Calculated properties

Q: What does rev-vdW-DF2 give for YPd2Al3 (space group P6/mmm)?
A: The formation energy per atom is -0.86 eV atom⁻¹.

Q: What does r²SCAN+D3(BJ) give for PdNSe2F6 (space group Cmmm)?
A: The formation energy per atom is -0.89 eV atom⁻¹.

Task: estimate the BLYP result for Co<sub>7</sub>Mn (space group P-6m2) (remark: doubtful: it includes the strain energy of another functional's geometry).
Answer: formation energy per atom 0.10 eV atom⁻¹

Q: What does MS-PBEl give for TiCo2PdSi5 (space group P3m1) (remark: doubtful: it includes the strain energy of another functional's geometry)?
A: The formation energy per atom is -0.40 eV atom⁻¹.

Q: What does DFT-PBEsol give for Ca3Zn2Ga (space group P-3m1)?
A: The formation energy per atom is -0.30 eV atom⁻¹.

Task: estimate the DFT-HSE06 result for B<sub>2</sub>BaGeO<sub>6</sub> (space group R-3).
Answer: formation energy per atom -2.50 eV atom⁻¹

Q: What does DFT-HSE06 give for Al<sub>7</sub>As<sub>3</sub>Sb<sub>4</sub> (space group R3m) (remark: doubtful: it includes the strain energy of another functional's geometry)?
A: The formation energy per atom is -0.40 eV atom⁻¹.

Task: estimate the revTPSS result for In<sub>5</sub>PSb<sub>4</sub> (space group R3m).
Answer: formation energy per atom -0.03 eV atom⁻¹

Task: estimate the DFT-HSE06 result for AgHf<sub>2</sub> (space group Cmmm).
Answer: formation energy per atom 0.22 eV atom⁻¹

Q: What does SevenNet-l3i5 (machine-learned potential) give for Cu<sub>6</sub>LuSe<sub>8</sub> (space group Fm-3m)?
A: The formation energy per atom is -0.25 eV atom⁻¹.

Q: What does PET-OMat-S (machine-learned potential) give for AuInNi<sub>2</sub>Sb (space group P3m1)?
A: The formation energy per atom is -0.15 eV atom⁻¹.

Task: estimate the DFT (LDA) result for Co<sub>7</sub>Ti (space group Fm-3m).
Answer: formation energy per atom -0.09 eV atom⁻¹

Task: estimate the DFT-r2SCAN result for Ti2TaCo (space group Ama2).
Answer: formation energy per atom -0.07 eV atom⁻¹

Q: What does DFT-HSE06 give for AgAu<sub>3</sub>Mg<sub>2</sub>Zn<sub>10</sub> (space group Cm) (remark: doubtful: it includes the strain energy of another functional's geometry)?
A: The formation energy per atom is -0.17 eV atom⁻¹.

Task: estimate the MS2 result for SnZr<sub>2</sub> (space group I4/mcm) (remark: doubtful: it includes the strain energy of another functional's geometry).
Answer: formation energy per atom -0.57 eV atom⁻¹

Q: What does DFT-PBEsol give for Be2Ag4SiGeS8 (space group Amm2)?
A: The formation energy per atom is -0.46 eV atom⁻¹.

Experimentally, SiC (phase not stated) has a formation enthalpy of -67 kJ/mol (298 K).
Q: What does DFT (LDA) give for silicon carbide (SiC) (space group P3m1)?
A: The formation energy per atom is -0.27 eV atom⁻¹.

Q: What does SevenNet-0 (machine-learned potential) give for Rh4Ni3 (space group Cm)?
A: The formation energy per atom is 0.05 eV atom⁻¹.

Task: estimate the DFT-PBEsol result for NiRh<sub>4</sub>Ru (space group Amm2).
Answer: formation energy per atom 0.05 eV atom⁻¹

Task: estimate the r²SCAN+D3(BJ) result for C<sub>8</sub>H<sub>9</sub>N<sub>3</sub>O<sub>2</sub>S<sub>2</sub> (space group P-1).
Answer: formation energy per atom -0.19 eV atom⁻¹

Task: estimate the vdW-DF-cx result for a sheet of SnInScTe4 (remark: doubtful: it includes the strain energy of another functional's geometry).
Answer: formation energy per atom -0.53 eV atom⁻¹

Q: What does DFT-PBEsol give for CuPd<sub>2</sub>Ta (space group P4/mmm)?
A: The formation energy per atom is -0.27 eV atom⁻¹.

Q: What does DFT-PBEsol give for Ag<sub>2</sub>AlGa<sub>4</sub>InLa<sub>2</sub> (space group Pmm2)?
A: The formation energy per atom is -0.50 eV atom⁻¹.

Q: What does DFT-r2SCAN give for NbAl2Co (space group I4/mmm) (spins ferromagnetic) (remark: doubtful: it includes the strain energy of another functional's geometry)?
A: The formation energy per atom is -0.15 eV atom⁻¹.

Task: estimate the PET-OMAD-S (machine-learned potential) result for Hg2Cd2S2TeSe (space group P1).
Answer: formation energy per atom -0.34 eV atom⁻¹

Q: What does rSCAN give for Sc3InGaN5 (space group Imm2) (remark: doubtful: it includes the strain energy of another functional's geometry)?
A: The formation energy per atom is -1.31 eV atom⁻¹.

Task: estimate the rVV10 result for C<sub>16</sub>H<sub>4</sub>Cl<sub>4</sub>Bi<sub>4</sub> (space group P-1).
Answer: formation energy per atom 0.29 eV atom⁻¹

Task: estimate the PET-OMAD-S (machine-learned potential) result for AuZn2Pb (space group P4/mmm).
Answer: formation energy per atom 0.00 eV atom⁻¹

Q: What does DFT-HSE06 give for PbSb<sub>2</sub>SrZn (space group Cmc2<sub>1</sub>) (remark: doubtful: it includes the strain energy of another functional's geometry)?
A: The formation energy per atom is -0.49 eV atom⁻¹.

Task: estimate the DFT-PBEsol result for Fe<sub>2</sub>TaTi<sub>5</sub> (space group P-4m2).
Answer: formation energy per atom -0.08 eV atom⁻¹

Q: What does DFT-HSE06 give for Al2PoTe2 (space group Imm2)?
A: The formation energy per atom is -0.48 eV atom⁻¹.

Q: What does DFT-HSE06 give for KMg<sub>4</sub>Sb<sub>3</sub> (space group R-3m)?
A: The formation energy per atom is -0.56 eV atom⁻¹.